the (21-30) wurtzite GaAs surface in P6_3mc was studied in r²SCAN+rVV10, where its surface energy σ equals 0.77 J/m2. In the lab, GaAs (zinc-blende, F-43m) shows a surface energy of 0.86 J/m² ((110) face).

Within r2SCAN meta-GGA, the (110) WMnFeAl surface in F-43m (without spin polarization) is found to have a surface energy σ of 3.29 J/m2.

Within r2SCAN meta-GGA, the (021) surface of Pt6B in C2/c is found to have a surface energy σ of 1.74 J/m2.

the (102) HfSnO4 surface in P2_12_12 was studied in r2SCAN meta-GGA, where its surface energy σ equals 1.60 J/m2.

Within r2SCAN meta-GGA, the (100) In2W3O12 surface in Pbcn is found to have a surface energy σ of 0.44 J/m2.

Within r2SCAN meta-GGA, the (111) W35C37 surface in Amm2 is found to have a surface energy σ of 3.70 J/m2.

the (331) CoGe2 surface in Fm-3m (without spin polarization) was studied in r2SCAN meta-GGA, where its surface energy σ equals 1.17 J/m2.

Within r2SCAN meta-GGA, the (11-20) ordered Ba0.5Sr0.5As surface in P-62m is found to have a surface energy σ of 0.61 J/m2.

the (130) Ti3Ni2Si3 surface in Cmcm (without spin polarization) was studied in r2SCAN meta-GGA, where its surface energy σ equals 1.99 J/m2.

Within r2SCAN meta-GGA, the (10-11) ordered Ta0.5Nb0.5N surface in P-6m2 is found to have a surface energy σ of 3.04 J/m2.

the (010) AlVO4 surface in Cmcm was studied in r²SCAN+rVV10, where its surface energy σ equals 0.89 J/m2.

Within r2SCAN meta-GGA, the (411) Co8Ni surface in I4/mmm is found to have a surface energy σ of 2.58 J/m2.